First-principles data

When monoclinic nickel tungstate is calculated with r2SCAN+U, the r2SCAN+U BTE phonon MFP at 50% thermal conductivity accumulation at 300 K is 37.9 nm and the four-phonon contribution to the total scattering rate of heat-carrying phonons at 300 K (BTE, r2SCAN+U) is 3.5 %.
We ran strained cells' levels (r2SCAN, without spin-orbit coupling) on Mg₃WN₄ in No. 31 and found that its deformation potential E_def of the valence band is 3.3 eV.